Simulation summary

A (010)-oriented surface of NiPt$_5$ (Cmmm) (terminated by 2 Pt over NiPt) was studied in r2SCAN, where its work function equals 5.58 eV. A (001)-oriented surface of CFTSe (I$\bar{4}$2m) (terminated by half a layer of Cu over 2 Se, from the bulk band edges) was studied in r2SCAN, where its electron affinity equals 4.60 eV. Within r²SCAN+U, a (001)-oriented surface of iron(III) tantalate (P2/c) (terminated by 2 O over FeTa, from the bulk band edges) is found to have an ionization potential of 7.39 eV. $\mathrm{V_{Te}}$ in Li$_8$N$_2$Te (I4$_1$md) was studied in r²SCAN with HSE06 band edges, where its emission width at 300 K (electron capture at charge +1) equals 0.41 eV. In vacancy in Y2ScInS6 (R3) (in the growth that favours it most) was studied in r²SCAN with HSE06 band edges (remark: further charges may be stable), where its formation energy with Fermi level in mid gap equals 2.07 eV. A dilute Ga solute in MnAl12 (Im-3) was studied in r2SCAN (remark: it replaces Al), where its heat of solution at saturation equals 0.07 eV and its change of volume equals 0.5 Å³ per solute atom. $\mathrm{C_{O}}$–$\mathrm{F_{O}}$ in monoclinic hafnium oxide (P2$_1$/c) was studied in HSE06 (remark: shallow levels aren't counted), where its lowest stable charge equals -1 e. $\mathrm{Li_{Mg}}$ in Ca$_5$MgTe$_6$ (C2/m) was studied in r²SCAN+rVV10 with HSE06 band edges, where its transition level above valence band (0/-1) equals 0.04 eV and its transition level below conduction band (0/-1) equals 2.34 eV. Within r²SCAN+rVV10, C$_{10}$H$_8$MnN$_6$O$_4$S$_2$ (P$\bar{1}$) is found to have an energy of formation of -0.07 eV per atom. Within r²SCAN with HSE06 band edges, $\mathrm{V_{F}}$ in dysprosium oxyfluoride (R$\bar{3}$m) (remark: further charges may be stable; 4f levels left out) is found to have a transition level above valence band (+1/0) of 5.10 eV, a transition level below conduction band (+1/0) of 1.56 eV, a transition level above valence band (0/-1) of 5.66 eV and a transition level below conduction band (0/-1) of 1.00 eV. SrEr$_2$S$_4$ (Pnma) was studied in r2SCAN, where its energy of formation equals -2.47 eV per atom. A chemically disordered alloy of Pb$_{0.133}$Zn$_{0.867}$S (F$\bar{4}$3m) was studied in HSE06, where its calculated band gap equals 2.57 eV. Within r²SCAN+rVV10 with HSE06 band edges, Cu vacancy in AgCuZnSiTe4 (I-4) is found to have a transition level above valence band (0/-1) of 0.04 eV and a transition level below conduction band (0/-1) of 0.94 eV. calcite-type scandium borate was studied in r2SCAN, where its nearest neighbours (B–O) equals 1.38 Å and its nearest neighbours (Sc–O) equals 2.13 Å. $\mathrm{As_{Si}}$ in Zn$_2$SnSiP$_4$ (I$\bar{4}$) was studied in r²SCAN with HSE06 band edges, where its transition level above valence band (+1/0) equals 1.30 eV, its transition level below conduction band (+1/0) equals 0.65 eV, its transition level above valence band (0/-1) equals 1.71 eV and its transition level below conduction band (0/-1) equals 0.24 eV. Within r²SCAN+rVV10, CaZnPI (R$\bar{3}$m) is found to have a layer electron affinity of 4.42 eV, a layer thickness between outermost nuclei of 10.56 Å, a layer strain when freed of 0.0 %, a layer spacing in the crystal of 14.07 Å and a shortest contact between layers of 4.24 Å. Neutral $\mathrm{V_{Lu}}$ in lutetium pyrosilicate (C2/m) (Lu-rich) was studied in r2SCAN, where its defect formation energy equals 15.61 eV. A (01$\bar{1}$2)-oriented surface of ZnCrF$_6$ (R$\bar{3}$) (terminated by F over 2 F, from the bulk band edges) was studied in r²SCAN+U, where its electron affinity equals 8.01 eV. F on Se's site in Sc2Se3 (Fddd) (site 32h at 0.12 0.37 0.21) was studied in HSE06 (remark: further charges may be stable), where its transition level above valence band (+1/0) equals 1.44 eV and its transition level below conduction band (+1/0) equals 0.02 eV. Within r2SCAN, the (0001) surface of BaPtTaO6 (P312) (ending in half a plane of Ba over 3 O) is found to have a surface energy of 0.75 J/m². A (100)-oriented surface of HfNbCoSi$_2$ (C2/m) (terminated by Hf over Si) was studied in r2SCAN, where its outer atoms move out from slab middle (Hf) equals -0.14 Å. Within r2SCAN, a (001)-oriented surface of SrCu$_4$S$_3$ (Cmcm) (terminated by Cu over S and, on the other side, terminated by SrS over Cu) is found to have a mean surface energy of 0.57 J/m² and a mean tensile surface stress averaged over directions of -0.6 N/m. Within HSE06, the (01-111) surface of tetradymite-type Sb2Te2Se (R-3m) (ending in Te over Sb, from the bulk band edges) is found to have an ionization potential of 4.62 eV. $\mathrm{V_{Te}}$ in Ga$_2$TeS$_2$ (Cc) was studied in r²SCAN+rVV10 with HSE06 band edges (remark: further charges may be stable), where its zero phonon line (hole capture at charge -2) equals 1.55 eV, its relaxation energy (hole capture at charge -2) equals 0.33 eV, its mean phonon energy (hole capture at charge -2) equals 27 meV, its lower bound on the Huang Rhys factor (hole capture at charge -2) equals 12.2, its classical barrier to nonradiative capture (hole capture at charge -2) equals 1.14 eV and its emission peak if radiative (hole capture at charge -2) equals 1.22 eV.